Simulation summary

- surface reaction CH3NCH2(ads) + O(ads) → CH3NCH(ads) + OH(ads) on Ru(0001): r2SCAN+rVV10//rev-vdW-DF2 (remark: not checked against measurements) reaction energy for separately adsorbed reactants and products 0.20 eV
- Al(Me-amd)Cl2(a) → AlCl2(a) + Me-amd(a) over NiAl(110) with Al/Ni termination, Me-amd: N,N'-dimethylacetamidinate: optB88-vdW//rev-vdW-DF2 (remark: this method puts whole depositions too far uphill) reaction energy for separately adsorbed reactants and products 0.44 eV